Computed values

bare (110) face of Cu, recoil ejection of Cu from the surface, kick along the outward normal to the Cu atom, which has 11 Cu-Cu bonds to the surface and lies 1.14 Å below the highest atom, 0.72 nm² cell at 0 K, one trajectory after a recoil of 5.978 eV by r2SCAN molecular dynamics => magnetic moment from the spin density inside the Cu's atomic spheres at a simulation time of 98.04 fs 0.00 Bohr magnetons, magnetic moment from the spin density inside the Cu's atomic spheres at a simulation time of 120.01 fs 0.00 Bohr magnetons, magnetic moment from the spin density inside the Cu's atomic spheres at a simulation time of 147.49 fs 0.00 Bohr magnetons, magnetic moment from the spin density inside the Cu's atomic spheres at a simulation time of 175.93 fs 0.24 Bohr magnetons, magnetic moment from the spin density inside the Cu's atomic spheres at a simulation time of 217.78 fs 0.29 Bohr magnetons